PBE+D4 gives In2GaP3 (P3m1) an energy of formation of -0.3 eV per atom. PBE+D3(BJ) predicts that In2AuBi (F-43m) (remark: doubtful: it includes the strain energy of another functional's geometry) has an energy of formation of 0.1 eV per atom. HSE06@PBE gives GeSiO4 (P21/c) (+2.4% biaxial strain in the (010) plane) a calculated band gap of 4.1 eV. DFT-PBE predicts that K4I3Cl (Pm-3m) has an energy of formation of -1.7 eV per atom.